First-principles data

At the r2SCAN level, CaCo3Rh3As4 in P-6m2 shows a resistivity–mean free path product along the worst axis of 51.9 ×10⁻¹⁶ Ω m². According to r2SCAN, LaCr4Al8 in I4/mmm has a resistivity–mean free path product along the worst axis of 65.2 ×10⁻¹⁶ Ω m². At the r²SCAN+U+rVV10 shifted to the HSE06 gap level, C4H12Co2N2O8P2 in P-1 shows a n(0) of 1.64, an electronic part of the relative permittivity (εel) of 2.70, a n at 589 nm of 1.66, a Δn (long-wavelength limit) of 0.022, an optical birefringence at 589 nm of 0.023 and an Abbe value of 61. According to r2SCAN, WMoNi6 in Pmm2 has a rigidity modulus of 103 GPa, a modulus of elasticity in tension of 273 GPa, a Poisson's ratio ν of 0.33, a calculated density of 11.4 g/cm3, an inverse volume compressibility of 264 GPa and a universal elastic anisotropy index of 0.49. According to r2SCAN, YMgAu4 in C2/m has a C44 of 53.7 GPa, a C55 of 30.0 GPa, a C66 of 40.3 GPa, a C15 of 10.0 GPa, a C25 of -3.4 GPa and a C35 of 9.2 GPa. According to r²SCAN+rVV10 shifted to the HSE06 gap, Tl4Y3UTe8 in R-3m has an ordinary-ray index of refraction at a wavelength of 589 nm of 3.14 and a refractive index for 589 nm light polarised parallel to the c-axis of 3.29. At the r²SCAN+rVV10 level, RbLaCdCl6 in P-31c shows an energy above the hull (EAH) of 87 meV atom⁻¹, a cohesion energy of 3.79 eV/atom and a calculated density of 3.08 g/cm3. At the r2SCAN level, HfFe6Ga6 in Immm shows a site-projected magnetic moment of Hf of -0.16 μB. According to HSE06, Ba5ZrN4F2 in Amm2 has a calculated direct gap Eg^dir of 1.84 eV and a calculated energy gap including spin-orbit interaction of 1.80 eV. According to r2SCAN, RbAsF6 in R-3 has a C15 of -0.9 GPa. At the r2SCAN level, CuCr4Se8 in F-43m shows a site-projected magnetic moment of Cu of -0.13 μB and a site-projected magnetic moment of Cr of 2.76 μB. At the r2SCAN level, Sc4CuZn2Al in R-3m shows a minimum Sc–Cu interatomic distance of 2.76 angstrom, a minimum Sc–Zn interatomic distance of 2.82 angstrom and a minimum Sc–Al interatomic distance of 2.92 angstrom.